DFT results

Task: estimate the rev-vdW-DF2//r2SCAN+rVV10 result for the reaction [C7H17NO2Si]H* + Ru(EtCp)2 → [C7H17NO2Si]Ru(EtCp)* + EtCpH (Ru(EtCp)2 = bis(ethylcyclopentadienyl)ruthenium) at a full inhibitor layer of (3-aminopropyl)triethoxysilane (bound by APTES + H* → SiC7H18NO2* + C2H6O; 1.4 per nm²) on amorphous SiO$_{2}$ surface with an OH density of 4.1 nm⁻² (in-plane cell area 1.45 nm²) (remark: not checked against measurements; one patch of a glass that a learned potential made; the separated products may be too high; the slab has a lower form).
Answer: reaction energy (from the separated reactants to the separated products) 2.44 eV

Task: estimate the HSE06 on r2SCAN geometries result for an O atom (bonded to 2 Ga and 1 Zn; 2.74 Å from the defect) at interstitial H (charge -1; as H on metal; nearest metals In at 1.7 Å, Ga at 2.7 Å, Zn at 3.0 Å, Zn at 3.3 Å and Ga at 3.5 Å) in a-InGaZnO$_{4}$ (low density, 5.24 g/cc) (remark: such values missed their lab check; a learned potential made the glass; usually not the lowest form at this charge).
Answer: quadrupole coupling C_Q of ¹⁷O 5.77 MHz